DFT results

formula & space group & theory & remark & result \\
\hline
MgTa$_{4}$N$_{3}$ & P$\bar{1}$ & r2SCAN & - & work of adhesion to GaN(10−10) by r2SCAN 2.02 J/m²; wetting ratio with GaN(10−10) by r2SCAN 0.46 \\
RaLaFe2O5 & P4/mmm & r2SCAN+U & - & volume 14 Å³/atom \\
R32 Ni3Se2(11-20) on P4/nmm LiOH(001) & - & r2SCAN+rVV10 & this method failed a lab check: work of separation & work of separation 0.592 J/m² \\
ScRh$_{4}$Si$_{2}$ (210) & Pnma & r2SCAN & - & work function 3.9 eV \\
film of fluorite CaF$_{2}$(111) on trigonal Pr$_{2}$O$_{3}$(01$\bar{1}$1), fit 2 & - & r2SCAN+rVV10 & - & work of separation 1.07 J/m²; shortest distance across 2.26 Å; interface dipole -0.328 eV \\
film of cubic HfRu(100) on hexagonal ZnO(10$\bar{1}$0) & - & r2SCAN+rVV10 & - & shortest distance across 2.00 Å; interface dipole 0.0865 eV \\
fcc Pt(110) contact on monoclinic MgV$_{2}$O$_{6}$(001) & - & r2SCAN+rVV10 with HSE06 band edges & this method failed a lab check: a barrier's change between two metals on one substrate & electron barrier 0.974 eV; hole barrier 3.01 eV \\
film of fcc Cu(111) on cubic Ir(110), fit 4 & - & r2SCAN+rVV10 & - & work of separation 4.17 J/m²; shortest distance across 2.40 Å; contact potential -0.167 eV \\